First-principles data

We ran DFT-PBE on GeSe$_{2}$ (germanium diselenide) (Fdd2, #43) (under biaxial strain of +2.25% in the (001) plane) and found that its unit cell dimension a is 12.02 angstrom, its lattice constant b is 24.69 angstrom, its cell parameter along the c axis is 8.227 angstrom, its ρ is 3.763 g/cm^3, its average nearest-neighbor distance is 2.400 angstrom and its smallest first-neighbour distance of germanium is 2.397 angstrom. Measurements on unstrained GeSe2 (layered, α-GeS2 type, P21/c) find a density of 4.39 g/cm³. We ran DFT-PBEsol on ThFe$_{4}$Al$_{8}$ (I4/mmm, #139) and found that its formation energy is -0.41 eV/atom. When LiGeNO (Pca21) is calculated with mBJ, the average electron effective mass is 0.50 m_0. We ran WC on In$_{5}$BN$_{6}$ (R3, #146) (remark: doubtful: it includes the strain energy of another functional's geometry) and found that its formation energy is -0.18 eV/atom. We ran DFT-PBE on CaSbI (Fmmm, #69) and found that its cell volume per atom is 34.1 Å³ per atom. When Cu10Hg2Sb4S13 (I-42m) (+2% biaxial strain in the (001) plane, other dimensions held) is calculated with DFT-PBEsol (remark: doubtful: the gap is so narrow that the bands may be crossed or inverted), the calculated direct band gap is 0.277 eV. When Cd$_{4}$S$_{2}$SeTe (P3m1, #156) is calculated with DFT-PBEsol, the unit cell dimension a is 4.269 angstrom, the cell parameter along the c axis is 14.00 angstrom, the ρ is 5.415 g/cm^3 and the average nearest-neighbor distance is 2.570 angstrom. When a 2D sheet of HfW$_{2}$S$_{3}$Se$_{3}$ (isotropic in-plane strain of +0.5%) is calculated with HSE06@PBE, the CBM depth below vacuum is 5.10 eV.